Simulation summary

the gas-phase reaction HN(CH3)2 + Si(OCH3)(OSiH3)3 → Si(OH)(OSiH3)3 + N(CH3)3, second reactant: a molecular model of a methoxy group; surface modeled: silica by transition-state theory with Eckart tunneling on r²SCAN-D4//ωB97X-D3(BJ) (remark: not checked against measurements) => log10 k at 100 °C (high-pressure limit, k in cm³ molecule⁻¹ s⁻¹) -47.2, log10 k at 200 °C (high-pressure limit, k in cm³ molecule⁻¹ s⁻¹) -40.5, log10 k at 300 °C (high-pressure limit, k in cm³ molecule⁻¹ s⁻¹) -36.0, log10 k at 400 °C (high-pressure limit, k in cm³ molecule⁻¹ s⁻¹) -32.8
amorphous SiO2 with 4.1 OH per 100 Å² of surface, reaction [CH3O3S]* + MoO2Cl2 → Cl* + [CH3O3S]MoO2Cl at a full inhibitor layer of methanesulfonic acid (bound by MeSO3H + OH* → CH3SO3* + H2O; 3.4 per nm²), less one molecule per cell,, 1.45 nm² supercell by r²SCAN+rVV10 (remark: one patch of a glass that a learned potential made; the slab has a lower form) => interatomic distance between the reacting molybdenum and oxygen atoms at the transition state 2.65 angstrom, interatomic distance between the reacting chlorine and silicon atoms at the transition state 2.27 angstrom, interatomic distance between the reacting molybdenum and chlorine atoms at the transition state 2.68 angstrom, interatomic distance between the reacting oxygen and silicon atoms at the transition state 2.08 angstrom
gaseous c-C5F8⁻, doublet, anion of: octafluorocyclopentene by ωB97X-D3(BJ) => min. Hirshfeld spin on one C atom 0.01, most positive spin population of an individual carbon atom from Hirshfeld analysis 0.36
zinc blende gallium arsenide in F-43m, no. 216, H interstitial, charge 0, spin 1/2, about C3v symmetry, nucleus: As with 1 H at 1.71 Å and 3 Ga at 2.42 Å, with the most spin by DD-PBE0 on HSE06 geometries (remark: this charge is never the stable one) => quadrupole coupling constant e²qQ/h of ⁷⁵As 76.2 MHz, integrated spin magnetization in the atom's Voronoi volume 0.305 electrons
monoclinic zirconium dioxide, F replacing O next to N replacing O, most stable geometry for each charge state by HSE06 (remark: the pair may not be bound; the supercell may bias an open shell's anisotropy; not checked against measurements) => ΔE_form at ε_vol = -1.5% (hydrostatic), q = +3, EF at VBM 80 meV, ΔE_form at ε_vol = +1.5% (hydrostatic), q = +3, EF at VBM -109 meV, formation energy at -2% (001) biaxial strain relative to the unstrained crystal, charge state +3, Fermi level at the valence band maximum -156 meV, formation energy at +2% (001) biaxial strain relative to the unstrained crystal, charge state +3, Fermi level at the valence band maximum -95 meV, strain-induced shift in formation energy for charge state q = +3 with EF at the valence band maximum, uniaxial stress along [100], ε = -1% -33 meV, strain-induced shift in formation energy for charge state q = +3 with EF at the valence band maximum, uniaxial stress along [100], ε = +1% 26 meV
free pair of neutral sulfur and rubidium atoms, lowest state found, referenced to the free atoms by scalar-relativistic MP2 (remark: not checked against measurements) => V(r = 0.5 Å) 1181.1 eV, V(r = 0.6 Å) 666.0 eV, V(r = 0.7 Å) 411.9 eV, V(r = 0.8 Å) 271.8 eV, V(r = 0.9 Å) 183.4 eV, V(r = 1 Å) 123.4 eV
gaseous WO2HI by PBE0-D3(BJ) => distance from the central W to the ligand O atom 1.686 angstrom, distance from the central W to the ligand H atom 1.709 angstrom, distance from the central W to the ligand I atom 2.603 angstrom, central W atomic charge from intrinsic atomic orbitals 1.51 e, QTAIM charge on the central W 2.44 e
amorphous 3:2:1 indium-gallium-zinc oxide, In atom (neighbours O at 2.14, 2.16, 2.16, 2.18 and 2.24 Å; nearest metal Ga at 3.12 Å; 2.05 Å from the defect) at an O vacancy (charge +2; the missing O was bonded to 2 In and 1 Ga; nearest metals In at 2.0 Å, In at 2.4 Å, Ga at 2.6 Å, Ga at 3.0 Å and Ga at 3.4 Å) by HSE06 ΔSCF on r²SCAN geometries (remark: not checked against measurements; a learned potential made the glass; without the cell's charged background, about 0.2 eV higher per unit of positive charge) => In 3d core-level shift (CLS) from the mean In binding energy in the pristine film 0.43 eV